{"compound": "defect chalcopyrite CdAl2Te4", "space_group": "I-4", "system": "+3% biaxial strain in the (001) plane, other dimensions held", "method": "r2SCAN+rVV10", "calculated band gap [eV]": 2.2}